First-principles data

CaCu2Al in R3m, (11-20) surface, 10.4 Å film by MS-PBEl (remark: doubtful: it includes the strain energy of another functional's geometry) -> surface energy 1.11 J/m2
Sc2SnO2 in I4/mmm, (100) surface, 5.3 Å film by DFT-LDA -> surface energy 1.17 J/m2
BaPtNiAl5 in Imm2, (100) surface, 8.2 Å film by WC (remark: doubtful: it includes the strain energy of another functional's geometry) -> surface energy 1.41 J/m2
CoPSe (001) in Pbca, 16.6 Å film by HSE12 (remark: doubtful: it includes the strain energy of another functional's geometry) -> surface energy 0.71 J/m2
RbClF (001) in I4/mmm, 9.2 Å film by GGA-PBEsol -> surface energy 0.17 J/m2
AuAg2Sn in I-4m2, (100) surface, 4.3 Å film by r²SCAN+rVV10 -> surface energy 0.96 J/m2
WCo5Pt6 (010) in Cmmm, 17.0 Å film by GGA-PBEsol -> surface energy 2.53 J/m2
ordered InAs0.5Sb0.5 (110) in I-42d, 13.4 Å film by DFT-LDA (remark: doubtful: it includes the strain energy of another functional's geometry) -> surface energy 0.57 J/m2